Computed values

CuIn4 (space group C2/m), neutral C_i, 30 atoms/cell
functional: r²SCAN+rVV10
DOS within ~0.4 eV of EF: 0.358 states/eV per atom

ZrWMo2S8 (space group P-6m2), N_S (site 1 of 4), sublattice concentration 1/24
functional: rVV10
remark: doubtful: the cells may differ in a second way, such as a distortion that only some of them made, so their differences needn't come from the stated change
DOS within ~0.4 eV of EF: 0.164 states/eV per atom

Ba2LaCu3O7 (space group P4mm)
functional: HSEsol
DOS within ~0.4 eV of EF: 0.245 states/eV per atom

Ti3Nb3Ir2 (space group R32), neutral Nb_Ir, 32 atoms/cell
functional: HISS
DOS within ~0.4 eV of EF: 0.635 states/eV per atom

Sc3NbPd12 (space group P4/mmm), neutral Pd_Sc (site 1 of 2), 32 atoms/cell
functional: PBEsol
DOS within ~0.4 eV of EF: 0.557 states/eV per atom

Mg3Au2Ag2 (space group C2/m), Ca substituting for Mg (next to 2 Ag, 6 Au and 6 Mg), 1 in 12
functional: LDA
DOS within ~0.4 eV of EF: 0.280 states/eV per atom

Mo3VS6Se2 (space group Pm), neutral Va_Se (next to 1 Mo and 2 V), 24 atoms/cell
functional: LDA
remark: doubtful: the average over energy may be far from the value at the Fermi level itself, and can even change the other way
DOS within ~0.4 eV of EF: 0.244 states/eV per atom

IrIn3 (space group Cmcm)
functional: r²SCAN+SOC
DOS within ~0.4 eV of EF: 0.368 states/eV per atom

SrCaPd4Sn2 (space group P-6m2), Ba_Ca, sublattice concentration 1/4
functional: PBEsol
DOS within ~0.4 eV of EF: 0.497 states/eV per atom

AlB2-type MgB2, Ta_Mg, sublattice concentration 1/18
functional: AM05
DOS within ~0.4 eV of EF: 0.219 states/eV per atom

Ba2GaSn6 (space group Fm-3m), Ge_Ga, sublattice concentration 1/4
functional: LDA (VWN)
DOS within ~0.4 eV of EF: 0.522 states/eV per atom

CaNiCuSi2 (space group I-4m2), neutral Vac_Ca, 25 atoms/cell
functional: HISS
DOS within ~0.4 eV of EF: 0.363 states/eV per atom